{"formula": "perovskite SrTiO3 with 1 Al for Ti and 1 interstitial H in 4 formula units", "case": "lowest arrangement found, stress-free, space group P1, pseudocubic axes a ≤ b ≤ c, single domain at 0 K and fixed strain", "xc": "LDA", "remark": "the same calculation in r2SCAN+rVV10 missed its lab check; the cell is polar, so this may be a frozen ferroelectric's response; omits the quantum motion that keeps real SrTiO3 non-polar", "mean static permittivity": 100, "static permittivity along a": 43.4, "static permittivity along b": 186, "static permittivity along c": 70.8}
{"formula": "antipolar o-ZrO2 (201) film (Pbca, freestanding, 8 cation layers thick)", "case": "indexed on a 10.1 × 5.3 × 5.1 Å cell, with 3 H2O taken up on each face per 75 Å² cell", "xc": "r2SCAN+rVV10", "remark": "not checked against measurements", "spacing between cation layers 1 and 2 (counted from the surface, mean of both faces) [Å]": 1.589, "spacing between cation layers 2 and 3 (counted from the surface, mean of both faces) [Å]": 1.881, "spacing between cation layers 3 and 4 (counted from the surface, mean of both faces) [Å]": 1.768, "spacing between cation layers 4 and 5 (counted from the surface, mean of both faces) [Å]": 1.806}
{"formula": "ZrSi2(021) surface", "sg": "Cmcm, orthorhombic", "case": "outer planes as cut: Si/Si/Si/Zr at depths of 0.0/0.9/1.3/2.0 Å, axes: 3.7 × 14.8 × 3.7 Å", "xc": "rev-vdW-DF2", "remark": "not checked against measurements; the surface reconstructs far from this termination", "surface energy (at mid-range chemical potentials) [J/m2]": 1.82, "surface energy (Si-poor limit) [J/m2]": 1.84, "surface energy (Si-rich limit) [J/m2]": 1.79}
{"formula": "2H-AlN", "case": "Ti replacing Al, in its lowest form at each charge", "xc": "DD-r2SCAN", "remark": "not checked against measurements", "relaxation volume (charge +1, Fermi level at the valence band top) [Å³]": 2.8, "relaxation volume (charge +1, Fermi level at the conduction band bottom) [Å³]": 9.8, "slope of the formation energy with tensile biaxial strain in the (001) plane (charge +1, Fermi level at the valence band top) [meV/%]": 13, "slope of the formation energy with tensile strain under uniaxial stress along [100] (charge +1, Fermi level at the valence band top) [meV/%]": 5}
{"formula": "amorphous InGaZnO_x (In/Ga/Zn molar ratio 10/1/1)", "case": "O atom (bonded to 4 In; 2.76 Å from the defect) at an O vacancy holding two H (charge +2; as one H on metal and a hydroxyl; the missing O was bonded to 4 In; nearest metals In at 2.1 Å, In at 2.2 Å, In at 2.3 Å, In at 2.3 Å and In at 3.4 Å)", "xc": "LAK on r2SCAN geometries", "remark": "such values missed their lab check; a learned potential made the glass", "quadrupole coupling C_Q of ¹⁷O [MHz]": -2.66}
{"formula": "Y3WB7", "sg": "Cmcm, orthorhombic", "case": "r2SCAN structure, axes a < c < b", "xc": "LAK + Boltzmann transport with a constant mean free path", "remark": "the same calculation in r2SCAN missed its lab check", "ordinary weak-field Hall coefficient at 295 K (negative if electron-like) (field along a) [×10⁻¹⁰ m³/C]": -33.0, "ordinary weak-field Hall coefficient at 295 K (negative if electron-like) (field along b) [×10⁻¹⁰ m³/C]": -68.3, "ordinary weak-field Hall coefficient at 295 K (negative if electron-like) (field along c) [×10⁻¹⁰ m³/C]": -5.74, "ordinary weak-field Hall coefficient at 295 K (negative if electron-like) (averaged over directions) [×10⁻¹⁰ m³/C]": -35.7}
{"formula": "F on O's site in amorphous In-Ga-Zn oxide (In:Ga:Zn = 1:1:4)", "case": "mean over sites, Fermi level at the conduction band minimum, against ½F2 and ½O2", "xc": "DD-PBE0", "remark": "a learned potential made the glass; not checked against measurements", "formation energy (charge +1) [eV]": -0.40}
{"formula": "trimethylsilylated α-cristobalite SiO2(101) (2.4 OSiMe3/nm², 2.4 OH/nm²)", "case": "O atom (in C3H6O2; bonded to H and C) of reacted EtCOOH (turned into C4H9O2 (with CH3 from the slab, on Si)), coverage 0.61 per nm²", "xc": "r2SCAN ΔSCF on r2SCAN+rVV10 geometries", "remark": "not checked against measurements; one of several forms of this termination; other products may be lower", "core-level O 1s binding-energy shift (relative to O bonded to H and C in gaseous EtCOOH) [eV]": -2.37, "initial-state part of the O 1s shift (relative to O bonded to H and C in gaseous EtCOOH) [eV]": -1.38, "final-state (screening) part of the O 1s shift (relative to O bonded to H and C in gaseous EtCOOH) [eV]": -0.99}
{"formula": "β-ZrF4(100) slab with one ZrF4 unit added", "case": "reaction Zr(CH3)2* + F* + Al(CH3)3(g) → Zr(CH3)3* + AlF(CH3)2(g) at the added Zr atom (originally bonded to 6 F), 1.54 nm² cell", "xc": "rev-vdW-DF2//r2SCAN+rVV10", "remark": "not checked against measurements", "reaction energy of the ligand's uptake [eV]": 0.37}
{"formula": "clean molybdenum (110) surface", "case": "reaction [C4H9S]* + TaCl5 → Cl* + [C4H9S]TaCl4* at a full inhibitor layer of butanethiol (bound by BuSH → C4H9S* + ½ H2; 5.9 per nm²), less one molecule per cell,, 1.54 nm² cell", "xc": "r2SCAN+rVV10", "remark": "not checked against measurements; other bonds change too", "reaction energy (from the separated reactants to the adsorbed products) [eV]": -2.01}
{"formula": "gaseous Zn(OiPr)2", "case": "name: diisopropoxozinc", "xc": "B2GP-PLYP-D3(BJ)//ωB97X-D3(BJ)", "remark": "not checked against measurements", "vertical ionization energy [eV]": 9.56, "adiabatic ionization energy [eV]": 9.12, "adiabatic electron affinity [eV]": 0.39, "anion vertical detachment energy [eV]": 1.72}
{"formula": "fluorinated α-Al2O3(0001), with 5.1 terminal F and 5.1 bridging F per nm²", "case": "surface Al atom (bonded to 2 F and 2 O; 1.6 Å below the surface's top heavy atom; one of 7 alike)", "xc": "PBEsol ΔSCF on r2SCAN+rVV10 geometries", "remark": "its lab check passed, but had no case like this", "core-level Al 2p3/2 binding-energy shift (relative to the substrate's own line) [eV]": 0.20}
{"formula": "CH3CCH adsorbed on Hf/N-terminated HfN(100)", "xc": "detailed balance with unit sticking on optB88-vdW//rev-vdW-DF2", "remark": "the same calculation in rev-vdW-DF2 missed its lab check on binding energies; the program warned about an electronic state", "log10 of the desorption rate constant in s⁻¹ (200 °C)": -2.5, "log10 of the desorption rate constant in s⁻¹ (300 °C)": 0.8, "log10 of the desorption rate constant in s⁻¹ (400 °C)": 3.1}
{"formula": "amorphous InGaZnO4", "case": "O atom (neighbours Ga at 1.83 Å (which has 4 O), Zn at 1.97 Å (4 O), Zn at 2.04 Å (4 O), In at 2.41 Å (5 O); 2.52 Å from the defect) at interstitial H (charge -1; as H on metal; nearest metals In at 1.9 Å, Zn at 2.1 Å, Ga at 2.1 Å, Zn at 2.3 Å and In at 3.1 Å)", "xc": "HSE06 ΔSCF on r2SCAN geometries", "remark": "not checked against measurements; a learned potential made the glass; usually not the lowest form at this charge; without the cell's charged background, about 0.2 eV higher per unit of positive charge", "core-level O 1s binding-energy shift (relative to its element's mean in the defect-free film) [eV]": 0.13}
{"formula": "the gas-phase protolysis Al(CH3)2Cl + H2O2 → Al(CH3)2(OOH) + HCl", "xc": "collision-limit rate theory on ωB97M-V//ωB97X-D3(BJ)", "remark": "this method missed its lab check on rates; no saddle was found, and the real rate may be far lower", "log10 of an upper bound on the reaction probability per collision (100 °C, high-pressure limit)": -3.6, "log10 of an upper bound on the reaction probability per collision (200 °C, high-pressure limit)": -3.1, "log10 of an upper bound on the reaction probability per collision (300 °C, high-pressure limit)": -2.7, "log10 of an upper bound on the reaction probability per collision (400 °C, high-pressure limit)": -2.5}
{"formula": "MgCl2(10-14)", "case": "top Mg atom (originally bonded to 5 Cl) carrying 2 hfac (the surface has 2 Cl fewer), 1.56 nm² cell", "xc": "r2SCAN+rVV10", "Bader charge of the Mg atom [e]": 1.77, "total Bader charge of the ligands [e]": -1.86, "outward displacement of the Mg atom [Å]": 0.37, "length of the Mg atom's shortest bond to the surface [Å]": 2.51, "number of the Mg atom's remaining bonds to the surface": 3}
{"formula": "the gas-phase ion-pair formation e⁻ + SiCl3(OMe) → SiCl3⁻ + OCH3⁺ (rearranged) + e⁻", "xc": "r2SCAN-D4//ωB97X-D3(BJ)", "remark": "not checked against measurements", "thermochemical threshold energy at 0 K [eV]": 9.41}
{"formula": "adsorbate-free W(110)", "case": "surface W atom (bonded to 10 W, and to Al of the adsorbate; level with the adsorbate-free surface's top heavy atom; one of 3 alike) beside reacted AlEt3 (split into C2H5Al (on W) and 2 × C2H5 (on W)), coverage 0.88 per nm²", "xc": "PBEsol ΔSCF on r2SCAN+rVV10 geometries", "remark": "its lab check passed, but had no case like this; other products may be lower", "core-level W 4f7/2 binding energy (from the Fermi level, calibrated to one measured line) [eV]": 31.00, "core-level W 4f7/2 binding-energy shift (relative to the substrate's own line) [eV]": -0.40}
{"formula": "substitutional fluorine impurity (F_O) in an amorphous oxide of In and Zn in the atomic ratio 1:2", "case": "at an O site originally bonded to Zn at 1.95 Å, In at 2.15 Å, In at 2.23 Å, Zn at 2.46 Å, In at 2.48 Å, Fermi level at the conduction band minimum, against ½F2 and ½O2", "xc": "HSE06 (relaxed in HSE06)", "remark": "a learned potential made the glass; not checked against measurements; one site in one model", "formation energy (charge +1) [eV]": -1.32, "formation energy (charge -1) [eV]": 1.52}
{"formula": "Si3N4(0001) (β phase, NH2: 6.0 nm⁻², NH: 6.0 nm⁻²)", "case": "adsorbed product of the step N-H* + BCl3 → N-BCl2* + HCl, coverage 0.67 per nm²", "xc": "r2SCAN on r2SCAN+rVV10 geometries", "remark": "the product may have lower forms", "shift of the vacuum level by the adsorbate (relative to the adsorbate-free surface) [eV]": 0.67}
{"formula": "intermediate in the aqueous oxidation of the Si-Si bond of Si(SiH3)F2-SiH3 (a cluster model of silicon) by H2O2 with H3O⁺", "case": "3 further explicit waters, etchant at 1 mol/L, its parts already together, multistep oxidation; at this point: adduct", "xc": "ωB97M-V/SMD//B3LYP-D4", "Si-Si Wiberg bond order (bond to the leaving group)": 0.92, "intrinsic atomic orbital charge on the central Si [e]": 1.15, "intrinsic atomic orbital charge on the leaving Si [e]": 0.33, "Si-O Wiberg bond order (new bond)": 0.44}
{"formula": "amorphous SiOCN with 11 at.% H (Si40O40N18C10H14 model)", "case": "reaction Si-C + NH3 → Si-NH2 + H-C of one molecule with one Si-C bond, at one 1.84 Å bond picked as typical, with the attacked Si bonded to 1 O and 3 C, and the leaving C to 2 H and 2 Si at angles of 105°, 109° and 114° to the bond", "xc": "PBE0-D3(BJ) on r2SCAN+rVV10 geometries", "remark": "not checked against measurements; the glass is a bond-switching model; other bonds change too", "energy of the molecule beside the bond before it reacts (relative to the free gas and the empty glass) [eV]": -0.60}
{"formula": "gas-phase dissociative electron attachment e⁻ + IrCp(OH2) → IrCp⁻ + H2O", "xc": "ωB97M-V//ωB97X-D3(BJ)", "remark": "not checked against measurements; a ground state's spin is unsure", "thermochemical threshold energy at 0 K [eV]": -0.18}
{"formula": "Ru(0001) slab with adsorbed Al(acac)(CH3)2", "case": "acac: acetylacetonate", "xc": "RPBE//rev-vdW-DF2", "remark": "the same calculation in rev-vdW-DF2 missed its lab check; a pose with a barely broken bond is lower; some starts fell apart, so it may be short-lived", "adsorption energy (negative if bound) [eV]": 0.41, "formation energy (against Al(s), CH4(g), H2O(g) and H2(g)) [eV]": 6.20}
{"formula": "anatase cell of 16 TiO2 units with 4 of its Ti sites occupied by Ta and 1 left vacant", "case": "lowest arrangement found, stress-free, space group P-4m2, the ideal anatase cell's axes a ≤ b", "xc": "r2SCAN+rVV10", "remark": "this method missed its lab check; functionals disagree on whether it's polar", "soft-mode frequency along a [cm-1]": 52, "soft-mode frequency along b [cm-1]": 52, "soft-mode frequency along c [cm-1]": 308, "soft-mode share of the ionic permittivity along a": 0.19, "soft-mode share of the ionic permittivity along b": 0.19, "soft-mode share of the ionic permittivity along c": 0.34}
{"formula": "adsorbate-free Cu(111)", "case": "surface Cu atom (bonded to 9 Cu, and to F of the adsorbate; level with the adsorbate-free surface's top heavy atom; one of 6 alike) beside reacted SF6 (split into F3S (with no bond to the surface) and 3 × F (on Cu)), coverage 1.14 per nm²", "xc": "r2SCAN+rVV10", "remark": "other products may be lower", "shortest bond length Cu-Cu [Å]": 2.48, "longest bond length Cu-Cu [Å]": 2.58, "bond length Cu-F (to the adsorbate) [Å]": 2.10}
{"formula": "Li2CuAs", "sg": "P63/mmc", "case": "r2SCAN structure", "xc": "r2SCAN+SOC + Boltzmann transport with a constant mean free path", "remark": "the same calculation in r2SCAN missed its lab check; so anisotropic that a polycrystal's value can lie far from the mean", "ordinary weak-field Hall coefficient at 295 K (negative if electron-like) (field along a) [×10⁻¹⁰ m³/C]": -35.0, "ordinary weak-field Hall coefficient at 295 K (negative if electron-like) (field along c) [×10⁻¹⁰ m³/C]": 54.5, "ordinary weak-field Hall coefficient at 295 K (negative if electron-like) (averaged over directions) [×10⁻¹⁰ m³/C]": -5.18}
{"formula": "monoclinic P21/c ZrO2 co-doped with Sc (9.38%) and V (9.38%) on the cation sublattice", "case": "stress-free, one quasi-random Zr26Sc3V3O64 cell", "xc": "HSE06", "mean static permittivity (at fixed strain)": 22.1, "lowest principal static permittivity (at fixed strain)": 16.7, "middle principal static permittivity (at fixed strain)": 22.9, "highest principal static permittivity (at fixed strain)": 26.6}
{"formula": "V_O + H near the interface of a-Al2O3 on bixbyite In2O3(001)", "case": "1.2 Å into the amorphous Al2O3 from interface 1", "xc": "r²SCAN", "remark": "one site in one model; a lower structure may be missing; the passivant doesn't stay bonded at the defect; binding against interstitial H probably comes from the glass's unlike sites, not an attraction; includes a wider rearrangement of the stack; its depth differs with its charge; not checked against measurements", "binding energy (positive if bound) relative to interstitial H 4.9 Å into the amorphous Al2O3 (Fermi level at mid-gap of bixbyite In2O3) [eV]": 0.64}
{"formula": "decomposition CH3CH2CH2* → CH3CH2CH* + H* over Si-terminated IrSi(011), indexed with b < a < c", "xc": "optB88-vdW//rev-vdW-DF2", "remark": "not checked against measurements", "reaction energy (each species adsorbed separately) [eV]": 0.67}
{"formula": "CH3C(ads) on RhAl(110), mixed Al–Rh termination", "case": "1.01 nm² cell", "xc": "rev-vdW-DF2", "remark": "not checked against measurements; at best metastable in rev-vdW-DF2; a forced packing, past saturation", "mean formation energy per adsorbate (11.9 per nm², against CH4(g) and H2(g)) [eV]": 3.32}
{"formula": "cyclo[CH(SiI3)CHCHCHCH](a) → Cp(a) + SiI3(a) step on a NbSi2(10-12) slab with Si termination", "xc": "harmonic transition-state theory on RPBE//rev-vdW-DF2", "remark": "the reactant is unbound in this method, so this means little", "log10 of the forward rate constant in s⁻¹ (200 °C)": 7.4, "log10 of the forward rate constant in s⁻¹ (300 °C)": 8.6, "log10 of the forward rate constant in s⁻¹ (400 °C)": 9.5}